DFT results

DFT-PBE run on ordered RuCl0.5Br2.5 (space group Amm2), uniaxial [100] strain of -1.5%, laterally clamped finished: near-Fermi-level density of states (DOS, window half-width ≈ 0.2 eV) = 0.703 states/eV per atom